First-principles data

Compound & Space group & Case & Functional & Remark & Workfunction [eV] \\
\hline
Ti4AuAsN2 & P-6m2 & (11-20) surface, 6.1 Å film & rev-vdW-DF2 & - & 3.79 \\
(10-11)-oriented Ta6Zn7 surface & R-3m, No. 166 & 4.3 Å thick & r²SCAN & - & 4.16 \\
(010)-oriented Ag2SiTe3 surface & Imm2, No. 44 & 19.4 Å thick & mBEEF & - & 4.94 \\
(001)-oriented CoPt2 surface & I4_1/amd, No. 141 & 22.9 Å thick & r²SCAN & - & 5.17 \\
(100)-oriented Pt5Sn surface & C2/m, No. 12 & 4.2 Å thick & HISS & - & 5.00 \\
(10-10)-oriented La2Cu3Ga6 surface & P-62m, No. 189 & 13.1 Å thick & HSE & doubtful: the cells may differ in a second way, such as a distortion that only some of them made, so their differences needn't come from the stated change & 3.48 \\
(10-10)-oriented Sc3Au2CuZn3 surface & P-62m, No. 189 & 18.2 Å thick & HSE & - & 3.61 \\
(100)-oriented TiNiGe2 surface & P4/nmm, No. 129 & 5.5 Å thick & HSE03 & - & 4.53 \\
(100)-oriented LaSc2Rh9 surface & C2/m, No. 12 & 8.4 Å thick & HSE & - & 4.22 \\
(11-20)-oriented TaMo6 surface & R-3, No. 148 & 17.6 Å thick & HSE12 & - & 4.24 \\
(110)-oriented TiRhCu surface & I4mm, No. 107 & 11.1 Å thick & r²SCAN+SOC & - & 4.46 \\
(10-10)-oriented Fe3In surface & P6_3/mmc, No. 194 & 9.3 Å thick & SOGGA & - & 4.41 \\
(100)-oriented LaPtInGa2 surface & P4/nmm, No. 129 & 8.8 Å thick & optB86b-vdW & - & 4.12 \\
BiInSb2Te6 & - & arsenic replacing tellurium (As_Te) (next to 1 In and 2 Sb) in a sheet, site fraction 1/12 & HSE12 & doubtful & 5.42 \\
W3Cr2 & P4/mmm & (110) surface, 4.3 Å film & r²SCAN+rVV10 & - & 4.79 \\
ScAlGe & - & (100)-oriented film, thickness t ≈ 8 Å (ordered-cell indices) & GGA-PBEsol & - & 3.32 \\